Simulation summary

rhombohedral VSiF6 (R-3, no. 148)
functional: r²SCAN+U
remark: the magnetic order is undecided
magnetic moment: 0.38 μB per atom

monoclinic Ba2ThO4 (C2/m, no. 12)
functional: r²SCAN
magnetic moment: 0.00 μB per atom

tetragonal NbReO4 (I4_1md, no. 109)
functional: r²SCAN
magnetic moment: 0.00 μB per atom

trigonal Eu2SeF2 (P-3m1, no. 164)
functional: PBE
magnetic moment: 2.80 μB per atom

trigonal Re2SiN3 (P-3m1, no. 164)
functional: r²SCAN
magnetic moment: 0.00 μB per atom

rhombohedral AlSbTe (R3, no. 146)
functional: r²SCANh
magnetic moment: 0.00 μB per atom

rhombohedral MnFe3CoIr3 (R-3m, no. 166)
functional: r²SCAN
magnetic moment: 2.26 μB per atom

orthorhombic Mn4FeSb4 (Imm2, no. 44)
functional: r²SCAN
magnetic moment: 1.91 μB per atom